Computed values

hybrid DFT (HSE06) run on Bi₂In₃S₇ in C2/m finished: calculated energy band gap = 1.7 eV
r2SCAN+rVV10 run on Cs₂GeO₂ (011) surface in P-1 finished: surface formation energy = 0.2 J/m^2
DFT (r2SCAN) run on FeCuAl (110) surface in P4/nmm finished: r²SCAN adsorption energy of H₂O = -0.44 eV, r²SCAN adsorption energy of NH₃ = -0.80 eV, r2SCAN adsorption energy difference (H₂O minus NH₃) = 0.362 eV
hybrid DFT (HSE06) run on YInS₃ in P2₁/m finished: calculated E_g (direct) = 3.04 eV, calculated band gap with SOC = 2.99 eV
DFT (r2SCAN) run on RhZr₃₂Te₃₁ in Cm finished: volume = 25 Å^3/atom
an optimally tuned hybrid run on Ca₃Al₂O₆ in I4/mmm finished: calculated energy band gap = 5.5 eV
DFT (r2SCAN) run on NbPd6Ag in P4/mmm, (001) surface (remark: on the PdAg side of (001), next to Pd) finished: DFT-r2SCAN reaction barrier for H₂ dissociation from the adsorbed molecular precursor = 0.20 eV, energy of the H₂ dissociation transition state with the r2SCAN functional = -0.16 eV
r2SCAN+rVV10 run on Ta₂MoS₆ in P6₃/m finished: energy cost of exfoliation per unit area (ΔE_exf) = 23.5 meV/Å^2, E_exf (no vdW term) = 4.44 meV/Å^2